Calculated properties

r2SCAN+rVV10 predicts that a previously adsorbate-free noncrystalline InGaZnO4 surface in which 7.7 oxygen atoms per nm² have been exchanged for sulfur (1.16 nm² cell) (remark: a rebuilt layer, which a real surface needn't reach; one patch of a glass that a learned potential made; the slab may be too thin) has a valence band edge of the top half of the slab, referenced to the vacuum level of -7.02 eV and a vacuum-referenced CBM projected on the upper half of the slab of -4.83 eV. harmonic transition-state theory on rev-vdW-DF2 predicts that the surface reaction Al(C2H5)3(ads) + RuCl2(CO)3(ads) → Al(C2H5)3Cl(ads) + RuCl(CO)3(ads) on Al/Ru-terminated RuAl(110) (remark: this method missed its lab check on barriers; a bond is so stretched that an adsorbate may be little more than its pieces; the barrier may be too low, as DFT didn't follow the whole path) has a log10 k_b (s⁻¹ per site, unit coverages) at 300 °C of 4.2. r2SCAN on HSE06 geometries predicts that Pt on the Zn site (Pt_Zn) in wurtzite ZnO (P63mc) (charge -1, spin 1/2, about Cs symmetry, nucleus: Zn with 4 O at 1.98 to 1.99 Å, 2.85 Å from the atom with the most spin, mean of 2 alike) has a net spin within the atom's Voronoi cell of 0.025 electrons. DD-PBE0 gives oxygen interstitial defect in a-Ga-Zn-O, Ga/Zn = 1/5 (remark: a learned potential made the glass; not checked against measurements; it may sooner change its charge at most sites; a lower hop is often missed) a standard deviation over sites of the lowest single-hop barrier (charge 0, the O-O bond passes to another pair of O) of 0.32 eV. HSE gives a pair made of W on the Hf site and Mg on the Hf site (W_Hf–Mg_Hf) in ordered Hf0.5Zr0.5O2 (Pc) (polar orthorhombic phase, Hf and Zr in alternate (001) planes, charge -2, spin 1, about C1 symmetry, nucleus: O with 1 W at 2.06 Å, 1 Hf at 2.13 Å and 1 Zr at 2.14 Å, 2.06 Å from the atom with the most spin) an isotropic hyperfine parameter a for ¹⁷O of 2.25 MHz, an anisotropic ¹⁷O hyperfine coupling constant b (A∥ = a + 2b) of 2.26 MHz, a ¹⁷O quadrupolar coupling constant C_Q of 2.76 MHz, a η of 0.78, a net spin within the atom's Voronoi cell of 0.075 electrons and a local s-channel spin population (PAW-sphere projection) of -0.001 electrons. HSE predicts that P on Si's site next to Ti on Si's site in 4H-SiC (P63mc) (4H polytype, charge 0, spin 1/2, on the quasi-cubic site of Si and the quasi-cubic site of Si, about C1 symmetry, nucleus: Si with 4 C at 1.85 to 1.91 Å, 3.17 Å from the atom with the most spin) (remark: the isotropic part lacks core polarization) has a smallest-magnitude principal value of the ²⁹Si hyperfine tensor of -28.3 MHz, a ²⁹Si principal hyperfine coupling constant (intermediate in magnitude) of -28.3 MHz and a largest-magnitude principal value of the ²⁹Si hyperfine tensor of -31.8 MHz. r²SCAN predicts that Sc on the Zn site (Sc_Zn) in zinc-blende ZnS (in its lowest form at each charge) (remark: not checked against measurements) has an elastic dipole P at charge +1, Fermi level at the valence band maximum, with P_ij = P δ_ij (positive for expansion of the host) of 6.6 eV. a mean-field microkinetic model on r2SCAN+rVV10//rev-vdW-DF2 (worse than guessing on published processes) predicts that thermal ALD of MoSi2 on Si-terminated hexagonal MoSi2(10-11) from MoH2Cp2, then SiCl4, then H2 (doses: 10 Pa for 2 s then 100 Pa for 10 s then 100 Pa for 10 s, with 5 s purges) (remark: this model missed its lab check; growth from the precursor alone may be false; the model has no sink for the precursor's carbon, so any that stays limits growth; no growth of MoSi2, with solid C favoured; that may be false, as this functional puts deposition too far uphill; not yet steady) has a net growth per cycle (GPC) of Mo at 400 °C of 0.014 atoms/nm² and a net growth per cycle (GPC) of Si at 400 °C of 0.00 atoms/nm².